Simulation summary

Within r²SCAN0+SOC, SrPtWO6 [P312] is found to have a computed smallest direct gap of 4.230 eV. Within DFT-HSE06, InAl$_2$As$_2$Bi [P3m1, #156] (constrained to the InAl$_2$As$_2$Sb lattice) is found to have a computed smallest direct gap of 0.397 eV. PbZrP2O8 [P-3m1] was studied in DFT (LDA), where its computed smallest direct gap equals 4.186 eV. GaAl2N2P [I-4m2] was studied in MS1, where its computed smallest direct gap equals 0.797 eV. BiP$_3$O$_4$F$_4$ [P1, #1] was studied in r²SCAN+D4, where its computed smallest direct gap equals 3.676 eV. InAl2N3 [P3m1] (+1% uniaxial strain along [0001]) was studied in DFT-HSE06, where its computed smallest direct gap equals 2.222 eV. Within DFT-HSE06, MgZn$_4$SSe$_4$ [I-4m2, #119] (-2% uniaxial strain parallel to [001]) is found to have a computed smallest direct gap of 2.674 eV, an energy relative to the unstrained cell of 1.345 meV/atom and a uniaxial stress, positive in tension of -0.908 GPa. Within DFT-HSE06, GaPSSe$_3$ [P1, #1] (constrained to the GaAsSSe$_3$ lattice) is found to have a computed smallest direct gap of 3.100 eV. Within rVV10, the rubidium zirconium chloride Rb$_2$ZrCl$_6$ [R-3, #148] (ε$_{biax}$ = +3.6% in the (11-20) plane) (remark: doubtful: the cell's symmetry or starting geometry may have kept it from a lower structure) is found to have a computed smallest direct gap of 3.365 eV. Within r²SCAN+D3(BJ)-ATM, BaLuO$_6$Br [P312, #149] (external pressure of 6 GPa) is found to have a computed smallest direct gap of 1.760 eV. Within DFT-HSE06, NaBC [P6$_3$/mmc, #194] (ε$_{biax}$ = -1.5% in the (0001) plane) is found to have a computed smallest direct gap of 1.742 eV. the strontium lead fluoride SrPbF$_6$ [R-3m, #166] (constrained to the SrGeF$_6$ lattice) was studied in DFT-HSE06, where its computed smallest direct gap equals 5.813 eV. Within DFT-HSE06, MgPbSSe [P-6m2, #187] is found to have a computed smallest direct gap of 1.547 eV. In experiments on unstrained MgSe (zinc blende, F-43m), the band gap is 4.05 eV (300 K). Within SCAN0, zinc blende MgSe [F-43m, #216] ([001], [110] shear strain component = +2.4%) is found to have a computed smallest direct gap of 4.573 eV. Within evGW0@r²SCAN, Ag2HgGeS3Te [Cm] (+3% biaxial strain in the (001) plane) (remark: doubtful) is found to have a computed smallest direct gap of 0.616 eV. Sn$_5$SSe$_3$Te [R3m, #160] (constrained to the Pb$_5$SSe$_3$Te lattice) was studied in DFT-HSE06, where its computed smallest direct gap equals 0.318 eV.